Computed values

The Mn_Ga–Sn_Ga pair in wurtzite GaN (charge +1, spin 2, about C1 symmetry, nucleus: Ga with 4 N at 1.94 to 1.95 Å, 3.11 Å from the atom with the most spin) was studied in HSE06 hybrid DFT, where its quadrupole coupling eQVzz/h of ⁶⁹Ga equals -3.22 MHz, its field-gradient asymmetry η equals 0.70, its net spin on the atom (in its Voronoi cell) equals 0.011 electrons, its net s spin on the atom (in its PAW sphere) equals 0.003 electrons, its net p spin on the atom (in its PAW sphere) equals 0.005 electrons and its net d spin on the atom (in its PAW sphere) equals 0.002 electrons.